Calculated properties

Y7InO12 (#6) was studied in revPBE (remark: doubtful: it includes the strain energy of another functional's geometry), where its ΔH_mix relative to Y2O3 (P21/m) and In2O3 (P21/m) equals 10.86 meV atom⁻¹. YInO3 (#6) was studied in DFT-r2SCAN (remark: doubtful: the cell and its end members may not have kept one structure), where its ΔH_mix relative to Y2O3 (P21/m) and In2O3 (P21/m) equals 19.09 meV atom⁻¹.